Simulation summary

formula & symmetry & system & theory & result & lab value \\
\hline
SiC & Pmma & - & GGA-PBEsol & density of states within about 0.2 eV of the Fermi level 0.142 states/eV per atom & - \\
AgAl & R-3m & +2.4% biaxial strain in the (0001) plane & GGA-PBEsol & density of states within about 0.2 eV of the Fermi level 0.356 states/eV per atom; mean Fermi velocity 10.11 10⁵ m/s; energy relative to the unstrained cell 9.257 meV/atom; mean in-plane stress, positive in tension 3.819 GPa & - \\
ZrSeTe & R3m & constrained to the MoSeTe lattice & LDA (VWN) & density of states within about 0.2 eV of the Fermi level 0.854 states/eV per atom; mean Fermi velocity 3.210 10⁵ m/s & - \\
TiTaN₂ & P3m1 & - & GGA-PBEsol & density of states within about 0.2 eV of the Fermi level 0.705 states/eV per atom; mean Fermi velocity 2.799 10⁵ m/s & - \\
gamma TiAl & - & - & GGA-PBEsol & density of states within about 0.2 eV of the Fermi level 0.928 states/eV per atom; mean Fermi velocity 3.607 10⁵ m/s; shear modulus (Hill average) 72.21 GPa; Young's modulus (Hill average) 180.6 GPa; elastic constant C11 207.9 GPa; elastic constant C12 63.32 GPa & TiAl (γ, P4/mmm): shear modulus 70.1 GPa, Young's modulus 175 GPa \\
PtCu₂Al & R3̄m & - & LAK & density of states within about 0.2 eV of the Fermi level 0.378 states/eV per atom; mean Fermi velocity 6.561 10⁵ m/s & - \\
Nb₄As₂O & P6̄m2 & constrained to the Nb₄P₂O lattice & GGA-PBEsol & density of states within about 0.2 eV of the Fermi level 0.410 states/eV per atom & - \\
rock-salt HfN & Fm-3m & -1.2% biaxial strain in the (001) plane & GGA-PBE & density of states within about 0.2 eV of the Fermi level 0.292 states/eV per atom; mean Fermi velocity 11.10 10⁵ m/s & - \\